First-principles data

| crystal | functional | segregation energy from the bulk [eV] |
|---|---|---|
| P for Si in plane 3 (site 1, with 4 Si as neighbours) at a contact of amorphous Co0.50Si0.50 on Si, sample 3 | PET-MAD (a learned potential, unrelaxed) | -0.269 |